First-principles data

| crystal | symmetry | system | theory | remark | WF [eV] |
|---|---|---|---|---|---|
| GeNiPdSi | Pmn2$_{1}$, no. 31 | (100) facet, t$_{film}$ = 10.0 Å | DFT-PBE | - | 4.58 |
| CuS$_{2}$Zn | P3m1, no. 156 | (11$\bar{2}$0) facet, t$_{film}$ = 7.5 Å | DFT (r2SCAN) | - | 6.02 |
| Hg (mercury) | - | (001) surface slab, thickness of about 8 Å, with substitution of the outermost Hg by Li | DFT (r2SCAN) | - | 3.09 |
| ordered Sb$_{2}$S$_{1.5}$Te$_{1.5}$ | - | neutral Sb vacancy (next to 5 S and 1 Te) in a sheet, 20-atom supercell | RPBE | doubtful | 6.10 |
| GeSiW | - | (100) surface slab, thickness of about 8 Å, with substitution of the outermost Ge by C | DFT-PBE | - | 4.70 |
| InAl3AsBi3 | Cm | (010) surface, 6.6 Å film | DFT-PBEsol | - | 4.69 |
| Si$_{2}$TaY | Pmc2$_{1}$, no. 26 | (010) facet, t$_{film}$ = 15.9 Å | DFT-PBEsol | - | 3.28 |
| InPdSn | P3m1, no. 156 | (11$\bar{2}$0) facet, t$_{film}$ = 8.6 Å | DFT-PBE | - | 4.06 |